First-principles data

NaMnVF6 [P312] | MACE-MPA-0 (machine-learned potential) | elastic stiffness c44: 13.03 GPa | νH: 0.298 | speed of sound (longitudinal, polycrystalline): 4.546 km/s | aggregate shear-wave velocity VS: 2.440 km/s | elastic Debye temperature θD: 330.9 K
SiGe7P16 [R-3] | PET-OMat-S (machine-learned potential) | elastic stiffness c44: 48.72 GPa | νH: 0.192 | speed of sound (longitudinal, polycrystalline): 5.729 km/s | aggregate shear-wave velocity VS: 3.535 km/s | elastic Debye temperature θD: 443.2 K
CsNdO2 [R-3m] | SevenNet-l3i5 (machine-learned potential) | elastic stiffness c44: 20.37 GPa | νH: 0.286 | speed of sound (longitudinal, polycrystalline): 4.366 km/s | aggregate shear-wave velocity VS: 2.389 km/s | elastic Debye temperature θD: 288.8 K
Y3CuAg2Ga3 [P-62m] | PET-MAD-S 1.6 (machine-learned potential) | elastic stiffness c44: 52.57 GPa | νH: 0.303 | speed of sound (longitudinal, polycrystalline): 4.307 km/s | aggregate shear-wave velocity VS: 2.291 km/s | elastic Debye temperature θD: 279.7 K
CoNi12Li3 [P4/mmm] | PET-OMat-S (machine-learned potential) | elastic stiffness c44: 109.1 GPa | νH: 0.300 | speed of sound (longitudinal, polycrystalline): 5.615 km/s | aggregate shear-wave velocity VS: 3.001 km/s | elastic Debye temperature θD: 452.2 K
Hg2Zn3STe4 [R3m] | Stillinger-Weber (force field) | elastic stiffness c44: 18.28 GPa | νH: 0.350 | speed of sound (longitudinal, polycrystalline): 3.352 km/s | aggregate shear-wave velocity VS: 1.609 km/s | elastic Debye temperature θD: 176.9 K
Re3Si [Fm-3m] | GGA-PBEsol | elastic stiffness c44: 56.56 GPa | νH: 0.427 | speed of sound (longitudinal, polycrystalline): 4.805 km/s | aggregate shear-wave velocity VS: 1.715 km/s | elastic Debye temperature θD: 241.0 K
Zr2VNiGe2 [P-4m2] | GGA-PBEsol | elastic stiffness c44: 69.95 GPa | νH: 0.287 | speed of sound (longitudinal, polycrystalline): 5.877 km/s | aggregate shear-wave velocity VS: 3.211 km/s | elastic Debye temperature θD: 422.5 K
Pb3GeSe4 [R-3m] | GFN1-xTB (tight binding) | elastic stiffness c44: 96.69 GPa | νH: 0.299 | speed of sound (longitudinal, polycrystalline): 4.258 km/s | aggregate shear-wave velocity VS: 2.279 km/s | elastic Debye temperature θD: 261.9 K
Hg2Zn2SeTe3 [P-4m2] | Stillinger-Weber (force field) | elastic stiffness c44: 23.80 GPa | νH: 0.341 | speed of sound (longitudinal, polycrystalline): 3.251 km/s | aggregate shear-wave velocity VS: 1.598 km/s | elastic Debye temperature θD: 173.2 K
MnNiS2O8 [P-3m1] | HSE06 hybrid DFT | elastic stiffness c44: 28.64 GPa | maximum local spin moment: 4.613 μ_B | νH: 0.325 | speed of sound (longitudinal, polycrystalline): 6.434 km/s | aggregate shear-wave velocity VS: 3.273 km/s | elastic Debye temperature θD: 482.1 K
Ti2CrMo [P4/mmm] | MACE-MPA-0 (machine-learned potential) | elastic stiffness c44: 10.92 GPa | νH: 0.413 | speed of sound (longitudinal, polycrystalline): 4.851 km/s | aggregate shear-wave velocity VS: 1.863 km/s | elastic Debye temperature θD: 254.3 K
TiNi2Al5 [I4/mmm] | PET-OMat-S (machine-learned potential) | elastic stiffness c44: 94.87 GPa | νH: 0.224 | speed of sound (longitudinal, polycrystalline): 7.263 km/s | aggregate shear-wave velocity VS: 4.334 km/s | elastic Debye temperature θD: 593.7 K
RuPt4Ni3 [I4/mmm] | MACE-MPA-0 (machine-learned potential) | elastic stiffness c44: 119.8 GPa | νH: 0.323 | speed of sound (longitudinal, polycrystalline): 4.819 km/s | aggregate shear-wave velocity VS: 2.462 km/s | elastic Debye temperature θD: 342.6 K
Cu3NbSe4 [I-42m] | PET-OMat-S (machine-learned potential) | elastic stiffness c44: 18.11 GPa | νH: 0.394 | speed of sound (longitudinal, polycrystalline): 3.878 km/s | aggregate shear-wave velocity VS: 1.619 km/s | elastic Debye temperature θD: 193.9 K
Ag3Cu3Al [R3m] | SevenNet-l3i5 (machine-learned potential) | elastic stiffness c44: 27.63 GPa | νH: 0.370 | speed of sound (longitudinal, polycrystalline): 4.072 km/s | aggregate shear-wave velocity VS: 1.852 km/s | elastic Debye temperature θD: 251.4 K
Ta2FeIr2NiZn2 [P-4m2] | PET-OMat-S (machine-learned potential) | elastic stiffness c44: 113.8 GPa | νH: 0.370 | speed of sound (longitudinal, polycrystalline): 4.535 km/s | aggregate shear-wave velocity VS: 2.060 km/s | elastic Debye temperature θD: 285.2 K
LiAgScAlS4 [I-4] | PET-OMat-S (machine-learned potential) | elastic stiffness c44: 17.28 GPa | νH: 0.368 | speed of sound (longitudinal, polycrystalline): 4.732 km/s | aggregate shear-wave velocity VS: 2.163 km/s | elastic Debye temperature θD: 257.8 K
Cd6Co [R-3] | SevenNet-l3i5 (machine-learned potential) | elastic stiffness c44: 4.95 GPa | νH: 0.467 | speed of sound (longitudinal, polycrystalline): 2.802 km/s | aggregate shear-wave velocity VS: 0.701 km/s | elastic Debye temperature θD: 87.70 K
Hf2Ti2NbN5 [R-3m] | PET-MAD-S 1.6 (machine-learned potential) | elastic stiffness c44: 179.9 GPa | νH: 0.262 | speed of sound (longitudinal, polycrystalline): 6.514 km/s | aggregate shear-wave velocity VS: 3.700 km/s | elastic Debye temperature θD: 556.2 K
InAlPSb [P3m1] | GGA-PBEsol | elastic stiffness c44: 22.36 GPa | νH: 0.291 | calculated Vickers hardness (empirical relation): 4.297 GPa | speed of sound (longitudinal, polycrystalline): 4.638 km/s | aggregate shear-wave velocity VS: 2.517 km/s | elastic Debye temperature θD: 277.9 K
TaRu3 [Pm-3m], on the lattice of VRu3 | HSE06 hybrid DFT | elastic stiffness c44: 267.4 GPa | νH: 0.324 | speed of sound (longitudinal, polycrystalline): 6.686 km/s | aggregate shear-wave velocity VS: 3.411 km/s | elastic Debye temperature θD: 481.7 K
PdSi3P4 [I-42m] | SevenNet-l3i5 (machine-learned potential) | elastic stiffness c44: 22.54 GPa | νH: 0.411 | speed of sound (longitudinal, polycrystalline): 5.547 km/s | aggregate shear-wave velocity VS: 2.160 km/s | elastic Debye temperature θD: 274.6 K
NiAl2 [Fm-3m] | r2SCAN meta-GGA | elastic stiffness c44: 57.40 GPa | νH: 0.293 | speed of sound (longitudinal, polycrystalline): 6.923 km/s | aggregate shear-wave velocity VS: 3.744 km/s | elastic Debye temperature θD: 505.4 K